| Formula | Case | Theory | Remark | Harmonic frequency [cm-1] |
|---|---|---|---|---|
| α-cristobalite SiO2(101) with 4.9 single silanols per nm² | gain peak (mostly the C-H stretch of CH2 bonded to two C) in the infrared difference spectrum (after less before, reacting groups only, field normal to the surface, 20 cm-1 line width) of the step O-H* + Ir(MeCp)(chd) → O-Ir(chd)* + MeCpH (chd = 1,3-cyclohexadiene), 1.6 nm² cell | r²SCAN+rVV10 | such values missed their lab check in r2SCAN+rVV10; the product may have lower forms | 3009 |